r²SCAN+rVV10 gives a 2-atom Fe cluster on Si(100)-(2×1), with one H on each dimer atom (lowest form found, including any reaction with the surface) (remark: an atom lies within the surface; the lowest form lies wholly beneath the top layer; it reacts with the surface, and a lower structure may well be missing) a shortest Fe-Fe distance within the cluster of 2.46 Å, a shortest distance to a surface Si atom of 2.35 Å, a net Hirshfeld spin moment on the cluster of 3.8 μB and an adhesion energy against the free cluster frozen in this shape (positive if bound) of 4.96 eV.
r²SCAN+rVV10 gives 4-atom Fe cluster on α-SiO2(101) (cristobalite) with a surface F density of 4.9 nm⁻² (lowest-energy 3D or upright configuration) a shortest Fe-Fe distance within the cluster of 2.22 Å, a shortest distance to a surface O atom of 2.03 Å, a net Bader charge on the cluster of 1.05 e, a net Hirshfeld spin moment on the cluster of 11.9 μB and an adhesion energy against the free cluster frozen in this shape (positive if bound) of 0.96 eV.